Calculated properties

* near-interfacial V_O in an amorphous ZrO₂/Al₂O₃ bilayer, both layers amorphous, 0.6 Å into the amorphous ZrO2 from interface 1, total charge 0, reaction: the O vacancy + H2 → 2 H on its cations: DFT-r2SCAN (remark: one path at one site in one model; the H2 is bound to the site; an end point may not be fully relaxed; not checked against measurements) formation energy of the final state from the neutral site and gas-phase H₂ -0.63 eV
* single oxygen vacancy near the interface between (100)-oriented orthorhombic Hf₀.₅Zr₀.₅O₂ and the amorphous Al₂O₃ beneath it, 5.1 Å into the amorphous Al2O3 from interface 1, total charge 0, reaction: the O vacancy + H2 → 2 H on its cations: RPBE (remark: one path at one site in one model; may include a change elsewhere in the stack; not checked against measurements) formation energy of the final state from the neutral site and gas-phase H₂ -0.61 eV